* F in fcc Al at the Σ = 11 symmetric tilt boundary, GB plane (113), rotation axis [1-10], areal solute density 1/0.93 nm⁻²: r2SCAN meta-GGA (remark: this method missed its lab check) segregation energy from its most stable form, off the lattice sites beside an empty Al site, in bulk Al (negative if bound) (most stable site) -0.54 eV